Computed values

r2SCAN gives the (10-11) surface of Fe3Ga2 in R-3m (ending in Ga over Fe) a tensile surface stress averaged over directions of 2.3 N/m.
r2SCAN predicts that a GaHf₂(110) slab in I4/mcm, No. 140 (Hf termination above 2 Ga) has a work function of 3.44 eV.
r²SCAN+rVV10 with HSE06 band edges predicts that a Ge-on-Ga antisite defect in Ga₂GeTe in I-42d, No. 122 (under the most favorable growth conditions for the defect) has a formation energy with Fermi level in mid gap of 1.03 eV.
r²SCAN+U predicts that V₄BaO₉ in P2/c, No. 13 has a formation energy of -2.67 eV per atom.